{"compound": "CH₃OH(ads) → CH₃O(ads) + H(ads) on Me-amd-precovered (2.4 nm⁻²) Ru(101̄5)", "system": "1.69 nm² cell, Me-amd: N,N'-dimethylacetamidinate", "method": "RPBE//rev-vdW-DF2", "reverse barrier height, Eb,rev, from products at infinite separation on the surface [eV]": 0.57}
{"compound": "adsorbed Si₃H₈ → adsorbed SiH₃SiHSiH₃ + adsorbed H on Ni/Si-terminated NiSi(111) bearing 1.3 iPr-amd ligands per nm²", "system": "1.54 nm² cell, iPr-amd: N,N'-diisopropylacetamidinate", "method": "r2SCAN+rVV10//rev-vdW-DF2", "remark": "the same calculation in rev-vdW-DF2 missed its lab check on clean surfaces' barriers; an adsorbed state may be short-lived; a lower path, on which other bonds change too, may exist", "reverse barrier height, Eb,rev, from products at infinite separation on the surface [eV]": 1.90}
{"compound": "loss of one H atom from adsorbed Si₂H₆ to the Mo(321) surface, leaving SiH₃SiH₂* and H*, at an iodine precoverage of 6.3 atoms per nm²", "system": "lateral cell area: 1.11 nm²", "method": "RPBE//rev-vdW-DF2", "remark": "the layer rearranges into a higher form than its reference, and a lower one may exist; an adsorbate has partly split; the saddle is mainly another motion than the bond's breaking", "reverse barrier height, Eb,rev, from products at infinite separation on the surface [eV]": 0.98}
{"compound": "HCOOH(ads) → CHOH(ads) + O(ads) on acetylacetonate-covered Ir(211) (1.6 ligands/nm²)", "system": "1.82 nm² cell, acac: acetylacetonate", "method": "RPBE//rev-vdW-DF2", "remark": "the layer has a lower arrangement that the search missed; counts from the reactant's rearranged layer; the top may be too high, as its layer is in a higher form than the reactant's; the search may have missed a lower arrangement of the layer", "reverse barrier height, Eb,rev, from products at infinite separation on the surface [eV]": 1.43}
{"compound": "SiF₄* → SiF₃* + F* on Si-terminated tetragonal WSi₂(112) with 14.5 preadsorbed Si atoms/nm²", "system": "lateral cell area: 1.24 nm²", "method": "optB88-vdW//rev-vdW-DF2", "remark": "the same calculation in rev-vdW-DF2 missed its lab check on clean surfaces' barriers; the surface itself rearranges; an adsorbed state may be short-lived; the barrier may be far too high, as the path may not begin at the reactant's lowest pose; the search may have missed a lower arrangement of the layer; DFT didn't follow the whole path", "reverse barrier height, Eb,rev, from products at infinite separation on the surface [eV]": 1.84}
{"compound": "Si₃H₈(ads) → SiH₃SiH₂SiH₂(ads) + H(ads) over O-precovered (12.3 per nm²) Ru/Si-terminated RuSi(110) of the CsCl type", "system": "lateral cell area: 0.97 nm²", "method": "rev-vdW-DF2", "remark": "this method missed its lab check on clean surfaces' barriers; the surface itself rearranges; an adsorbed state may be short-lived; the layer rearranges into a lower form than its reference; the layer has a lower arrangement that the search missed; counts from the reactant's rearranged layer; the search may have missed a lower arrangement of the layer; may include a further rebuilding of the surface", "reverse barrier height, Eb,rev, from products at infinite separation on the surface [eV]": 0.65}
{"compound": "surface step NiCl₂* + Si* → NiCl* + SiCl* on the Si-terminated NiSi₂(111) surface carrying 15.6 preadsorbed Si per nm²", "system": "lateral cell area: 1.15 nm²", "method": "optB88-vdW//rev-vdW-DF2", "remark": "the same calculation in rev-vdW-DF2 missed its lab check on clean surfaces' barriers; an adsorbed state may be short-lived; the surface itself rearranges; a lower path, on which other bonds change too, may exist; the path may rise further; only an estimate, as no saddle converged", "reverse barrier height, Eb,rev, from products at infinite separation on the surface [eV]": 1.22}
{"compound": "the reaction SiH2I2* → SiHI2* + H* on Co/Si-terminated CoSi(100) precovered with 0.6 iPr-dad per nm²", "system": "1.56 nm² cell, iPr-dad: 1,4-diisopropyl-1,4-diazabutadiene", "method": "r2SCAN+rVV10//rev-vdW-DF2", "remark": "the same calculation in rev-vdW-DF2 missed its lab check on clean surfaces' barriers; an adsorbed state may be short-lived; the slab's lower magnetic state isn't used", "reverse barrier height, Eb,rev, from products at infinite separation on the surface [eV]": 0.56}
{"compound": "reaction SiH2I2* → SiHI2* + H* on Si-terminated CoSi2(111) precovered with 2.7 Me-amd per nm²", "system": "1.49 nm² cell, Me-amd: N,N'-dimethylacetamidinate", "method": "rev-vdW-DF2", "remark": "this method missed its lab check on clean surfaces' barriers; the layer rearranges into a lower form than its reference; the layer rearranges into a higher form than its reference, and a lower one may exist; the layer has a lower arrangement that the search missed; the barrier may be too low, as DFT didn't follow the whole path", "reverse barrier height, Eb,rev, from products at infinite separation on the surface [eV]": 1.18}
{"compound": "reaction CO* → C* + O* on Al/Co-terminated CoAl(110) precovered with 6.6 O per nm²", "system": "lateral cell area: 0.91 nm²", "method": "optB88-vdW//rev-vdW-DF2", "remark": "the same calculation in rev-vdW-DF2 missed its lab check on clean surfaces' barriers", "reverse barrier height, Eb,rev, from products at infinite separation on the surface [eV]": 1.61, "ΔEa,app (covered − clean), with gas-phase reference states [eV]": -0.39}